[DFT (PBEsol)] SnSi2 (P-3m1): electronic density of states near the Fermi level (within about 0.2 eV) = 0.314 states/eV per atom
[DFT (PBE)] In3Ga2Sb4As (R3m): ΔE_f = -0.12 eV atom⁻¹
[DFT (PBEsol)] Sn2PbSi5 (Cmm2): V/N = 25.4 Å³/atom
[DFT (PBE)] In3GaSe3S, ultrathin sheet, +1.5% in-plane biaxial strain: electron affinity (EA) = 4.47 eV